First-principles data

a (101̄3)-oriented LiGeSbTe₃ surface in P3m1, #156 was studied in r2SCAN, where its E_surf equals 0.23 J m-2.
Within r2SCAN, alpha-Ga4GeO8 in C2/m is found to have a theoretical minimum direct band gap of 3.08 eV.
The (11-20) surface of Sc2RuAl3 in P63/mmc was studied in r2SCAN+rVV10, where its E_vac − EF equals 4.00 eV.
Within r2SCAN+rVV10, a (211)-oriented LiSn surface in Fd3̄m, #227 is found to have an E_vac − EF of 3.60 eV.
Within r2SCAN+U, with HSE06's ε∞, cobaltous chromate in Cmcm, #63 is found to have a total (electronic + ionic) dielectric constant of 8.4.
Sc₂ZnSi₂ in C2/m, #12 was studied in r2SCAN, where its volume per atom equals 17.1 Å^3/atom.
TaIr in Pmma was studied in r2SCAN, where its formation energy equals -0.64 eV/atom.
Fe₂Co₃Ga in P3̄m1, #164 was studied in r2SCAN, harmonic, where its highest frequency in the r²SCAN phonon dispersion equals 318 cm-1, its lowest phonon frequency at cell-doubling wave vectors from r2SCAN (negative values denote imaginary modes) equals 56 cm-1, its edge wavenumber ratio ν_high/ν_low for the first gap in the r2SCAN lattice vibration spectrum (1 in the absence of a gap) equals 1 and its volumetric heat capacity at 298 K in the harmonic approximation (r2SCAN) equals 3.277 MJ/(m³·K).
MgBeSi₂P₄ in I4̄, #82 (temperature: 600, carriers: electrons, doping: 19) was studied in AMSET, without screening, in r2SCAN with spin-orbit coupling, where its n-type carrier mobility at 600 K computed with AMSET equals 127 cm2/V·s, its n-type Seebeck coefficient S (10¹⁹ cm⁻³, 600 K, AMSET) equals -302 μV K⁻¹ and its maximum n-type power factor at 600 K (AMSET) equals 26.6 μW/(cm K²).
Within r2SCAN+rVV10, CuZn₂AlTe₄ in I4̄2m, #121 is found to have a net magnetization of 0.00 μ_B/atom.
LaAsP in P2₁/c, #14 was studied in r2SCAN+rVV10, where its volume per atom equals 23.9 Å^3/atom.
LaSnSbO₆ in P312, #149 was studied in an optimally tuned hybrid (PBE-based), where its tuned short-range Hartree–Fock exchange fraction equals 25.6 % and its spatial spread of the Wannier orbital on which the hybrid functional is tuned equals 0.96 Å².